[PET-OMat-S (machine-learned potential)] Zn₄Pt₃Rh (P4/mmm, #123) (remark: without LO-TO splitting): top zone-centre optical mode = 220 1/cm